Hf4MgZn5 in P4/mmm, (1 1 0) slab, 9.1 Å thick layer / optPBE-vdW / density of states N(E) averaged over approximately EF ± 0.2 eV 0.813 states/eV per atom
GeMnTa in P-62m, (10-10) slab, 5.6 Å thick layer / DFT (r2SCAN) (remark: doubtful) / surface energy γ 2.31 J m⁻²
BInN2 in I-42d, (1 1 0) slab, 4.8 Å thick layer / HSEsol / ionisation energy 5.24 eV
As4Te3 in C2/m, neutral arsenic self-interstitial (As_i), arsenic-rich, 42 atoms/cell / vdW-DF2 (remark: doubtful: it includes the strain energy of another functional's geometry) / ΔEf 3.57 eV
Cu4FeGa6Mn in I4/mmm / DFT (PBEsol) (remark: doubtful: the cell and its end members may not have kept one structure) / FeCu2Ga3–MnCu2Ga3 mixing energy (P4/mmm endmembers as reference) 19.78 meV/atom
Se10Sn3Ti2 in P-1, aluminum substitutional on tin (Al_Sn) (site 2 of 2), 1 in every 6 substituted / HSE06+D3(BJ) (remark: doubtful: it includes the strain energy of another functional's geometry) / substitutional energy -1.10 eV
Ba2O4Sc in I4/mmm / WC (remark: doubtful: it includes the strain energy of another functional's geometry) / heat of formation -2.99 eV atom⁻¹
magnesium boronitride in P4/mmm, silicon substitutional on nitrogen (Si_N) (6-fold site), 1 in every 24 substituted / DFT (LDA) / calculated width of the largest electronic gap close to EF 0.558 eV / calculated highest occupied to lowest unoccupied eigenvalue gap 0.000 eV